Computed values

Compound  Space group  System  Method  Remark  Result
cubic Sr-Ce-Hg compound SrCe3Hg4  Im-3m  -  PET-OMat-S (machine-learned potential)  -  heat of formation -0.36 eV/atom
Ge5S3Se2  Immm  -  GGA-PBEsol  -  volume per atom 20.0 Å³/atom
monoclinic Ba5Te3SSe  Cm  [001], [010] shear strain component = +3.6%  r²SCAN  -  ΔE vs. the undeformed cell 4.364 meV per atom; τ 0.966 GPa
MnIr3  P4/mmm  +0.75% biaxial strain in the (110) plane  GGA-PBEsol  not the ground state  density of states within about 0.4 eV of the Fermi energy 1.009 states/eV per atom; highest Γ-point phonon frequency of the simulation cell 252.2 cm^-1; maximum site-projected spin moment 2.402 μB; ΔE vs. the undeformed cell 3.316 meV per atom; ⟨σ_∥⟩ (tension positive) 5.098 GPa
tetragonal MgHgS2 (magnesium mercury sulfide)  P-4m2  at 2 GPa  GW (G₀W₀@PBE)  -  calculated min. direct gap 2.143 eV
tetragonal KIn4I5 (potassium indium iodide)  I4/m  -  GGA-PBEsol  -  calculated bandgap 1.36 eV
tetragonal La2AsO2  I4/mmm  -  SCAN+rVV10  -  volume per atom 21.2 Å³/atom
rhombohedral CaSc2TiO6 (calcium scandium titanium oxide)  R-3  -  DSH  -  calculated bandgap 6.97 eV